Task: estimate the ωB97M-V/SMD//B3LYP-D4 result for the first intermediate in the aqueous cleavage of the B-O bond of B(OH)2-OSi(OH)3 (a cluster model of borosilicate glass) by water (helped by acetic acid) (3 further explicit waters, etchant at 1 mol/L, associative path; at this point: adduct).
Answer: B-O Wiberg bond order (bond to the leaving group) 0.77, intrinsic atomic orbital charge on the central B 0.89 e and intrinsic atomic orbital charge on the leaving O -0.88 e

Q: What does r²SCAN+rVV10 give for the reaction OH(surface) + 1/2 Cl2(g) → Cl(surface) + 1/2 O2(g) + 1/2 H2(g) on (0001) face of α-quartz SiO2 with 9.7 geminal silanols per nm², after 0.7 OH per nm² were substituted by Cl (cell area 1.44 nm²) (remark: not checked against measurements)?
A: The mean reaction energy (from zero up to this coverage) is 2.01 eV.

Task: estimate the B2GP-PLYP-D3(BJ)//ωB97X-D3(BJ) result for the gas-phase ion-pair formation e⁻ + Cu(OH)(dmap) → Cu(dmap)⁺ + OH⁻ + e⁻ (dmap: 1-dimethylamino-2-propoxo) (remark: not checked against measurements).
Answer: thermochemical threshold energy at 0 K 8.62 eV

Q: What does r2SCAN give for a Ga atom (bonded to 4 O; 3.33 Å from the defect) at an O vacancy (charge 0; the missing O was bonded to 2 In and 2 Ga; nearest metals Ga at 1.8 Å, In at 1.9 Å, Ga at 2.2 Å, In at 2.7 Å and Ga at 3.3 Å) in non-crystalline In-Ga oxide of metal composition In:Ga = 3:1 (remark: not checked against measurements; a learned potential made the glass; it may ionize in a larger cell; with the core hole its sign may differ)?
A: The initial-state Ga 1s binding-energy shift (relative to its element's mean in the defect-free film) is -0.06 eV and the initial-state Ga 1s binding-energy shift (relative to the same atom without the defect) is -0.05 eV.